Task: estimate the r²SCAN+rVV10 with HSE06 band edges result for fluorite-type calcium fluoride (111) covered by scandium(0001).
Answer: Schottky barrier Φ_n 1.95 eV

Task: estimate the r²SCAN+rVV10 with HSE06 band edges result for Fm-3m NbN(100) on Fm-3m CaSe(100) (remark: this method failed a lab check: a barrier's change between two metals on one substrate).
Answer: Schottky barrier Φ_n 0.538 eV and Schottky barrier Φ_p 2.31 eV

Q: What does r²SCAN+rVV10 with HSE06 band edges give for a titanium carbide (100) contact to gallium antimonide (100) (remark: this method failed a lab check: a barrier's change between two metals on one substrate)?
A: The Schottky barrier Φ_n is 0.772 eV and the Schottky barrier Φ_p is -0.158 eV.

Q: What does r²SCAN+rVV10 with HSE06 band edges give for I41md TaP(101) on Pnnm Bi2O2S(110) (remark: this method failed a lab check: a barrier's change between two metals on one substrate)?
A: The Schottky barrier Φ_n is 0.00811 eV and the Schottky barrier Φ_p is 1.33 eV.

Q: What does r²SCAN+rVV10 with HSE06 band edges give for a molybdenum phosphide (0001) contact to indium phosphate (112), coincidence cell 2 (remark: this method failed a lab check: a barrier's change between two metals on one substrate)?
A: The Schottky barrier Φ_n is 1.22 eV and the Schottky barrier Φ_p is 3.31 eV.

Q: What does r²SCAN+rVV10 with HSE06 band edges give for I-4 Ni3P(100) on C2/c Li3TaO4(001) (remark: this method failed a lab check: a barrier's change between two metals on one substrate)?
A: The Schottky barrier Φ_n is 2.38 eV and the Schottky barrier Φ_p is 3.78 eV.

Q: What does r²SCAN+rVV10 with HSE06 band edges give for a Ta₂Se(001) contact to cadmium telluride (100) (remark: this method failed a lab check: a barrier's change between two metals on one substrate)?
A: The Schottky barrier Φ_n is 0.189 eV and the Schottky barrier Φ_p is 1.10 eV.

Task: estimate the r²SCAN+rVV10 with HSE06 band edges result for a divanadium carbide (110) contact to germanium(110) (remark: this method failed a lab check: a barrier's change between two metals on one substrate).
Answer: Schottky barrier Φ_n 0.679 eV and Schottky barrier Φ_p -0.00777 eV

Q: What does r²SCAN+rVV10 with HSE06 band edges give for Im-3m V(110) on F-43m AlAs(110) (remark: this method failed a lab check: a barrier's change between two metals on one substrate)?
A: The Schottky barrier Φ_n is 0.563 eV and the Schottky barrier Φ_p is 1.42 eV.

Q: What does r²SCAN+rVV10 with HSE06 band edges give for a ZrIr₃(100) contact to Cu₂ZnSiTe₄(001) (remark: this method failed a lab check: a barrier's change between two metals on one substrate)?
A: The Schottky barrier Φ_n is 0.653 eV and the Schottky barrier Φ_p is 0.225 eV.

Q: What does r²SCAN+rVV10 with HSE06 band edges give for a dicobalt silicide (001) contact to calcium hexafluoroplatinate (112̄0) (remark: this method failed a lab check: a barrier's change between two metals on one substrate)?
A: The Schottky barrier Φ_n is 0.858 eV and the Schottky barrier Φ_p is 3.79 eV.

Task: estimate the r²SCAN+rVV10 with HSE06 band edges result for a titanium nitride (100) contact to barium bromide (001), coincidence cell 2 (remark: this method failed a lab check: a barrier's change between two metals on one substrate).
Answer: Schottky barrier Φ_n 1.50 eV and Schottky barrier Φ_p 3.69 eV

Task: estimate the r²SCAN+rVV10 with HSE06 band edges result for a nickel monosilicide (001) contact to Cu₂HgGeS₄(103) (remark: this method failed a lab check: a barrier's change between two metals on one substrate).
Answer: Schottky barrier Φ_n 0.216 eV and Schottky barrier Φ_p 0.868 eV

Task: estimate the r²SCAN+rVV10 with HSE06 band edges result for P6/mmm YSi2(10-10) on I-42d AgInS2(110), fit 4 (remark: this method failed a lab check: a barrier's change between two metals on one substrate).
Answer: Schottky barrier Φ_n -0.0798 eV and Schottky barrier Φ_p 1.53 eV

Q: What does r²SCAN with HSE06 band edges give for the germanium(001)–Lu₃Si₅ interface?
A: The Schottky barrier Φ_n is 0.189 eV and the Schottky barrier Φ_p is 0.463 eV.

Q: What does r²SCAN+rVV10 with HSE06 band edges give for a Zr₃O(0001) contact to thorium oxytelluride (001) (remark: this method failed a lab check: a barrier's change between two metals on one substrate)?
A: The Schottky barrier Φ_n is -0.264 eV and the Schottky barrier Φ_p is 0.806 eV.

Q: What does r²SCAN+rVV10 with HSE06 band edges give for a calcium(100) contact to magnesium oxide (100) (remark: this method failed a lab check: a barrier's change between two metals on one substrate)?
A: The Schottky barrier Φ_n is 2.14 eV and the Schottky barrier Φ_p is 4.55 eV.

Q: What does r²SCAN+rVV10 with HSE06 band edges give for a bismuth iridate (110) contact to InGaAs₂(100) [zincblende (110)] (remark: this method failed a lab check: a barrier's change between two metals on one substrate)?
A: The Schottky barrier Φ_n is 0.206 eV and the Schottky barrier Φ_p is 0.353 eV.

Task: estimate the r²SCAN+rVV10 with HSE06 band edges result for a hafnium nitride (100) contact to potassium oxide (111) (remark: this method failed a lab check: a barrier's change between two metals on one substrate).
Answer: Schottky barrier Φ_n 1.80 eV and Schottky barrier Φ_p 1.41 eV

Task: estimate the r²SCAN+rVV10 with HSE06 band edges result for Pd(111) on MgTiO3(0001) (ilmenite structure).
Answer: Schottky barrier Φ_n 2.77 eV

Task: estimate the r²SCAN+rVV10 with HSE06 band edges result for single-layer molybdenum disulfide contacted by hafnium nitride (100) (remark: this method failed a lab check: a barrier's change between two contacts, against spectra).
Answer: Schottky barrier Φ_n 0.335 eV and Schottky barrier Φ_p 1.74 eV

Q: What does r²SCAN+rVV10 with HSE06 band edges give for single-layer gallium selenide contacted by silver(110) (remark: this method failed a lab check: a barrier's change between two contacts, against spectra)?
A: The Schottky barrier Φ_n is 0.529 eV and the Schottky barrier Φ_p is 2.46 eV.

Task: estimate the r²SCAN+rVV10 with HSE06 band edges result for a nickel disilicide (110) contact to barium orthostannate (001) (remark: this method failed a lab check: a barrier's change between two metals on one substrate).
Answer: Schottky barrier Φ_n 1.44 eV and Schottky barrier Φ_p 2.98 eV

Q: What does r²SCAN with HSE06 band edges give for Fe3Si on Ge(110)?
A: The Schottky barrier Φ_n is 0.379 eV and the Schottky barrier Φ_p is 0.274 eV.